Computed values

interstitial O in amorphous InGaZnO₄ (cooling rate of 270 × 10¹² K/s); HSE (remark: a learned potential made the glass; not checked against measurements, and a related check on crystals missed); standard deviation across defect sites of the 0/-2 thermodynamic transition level measured from the valence band edge: 0.22 eV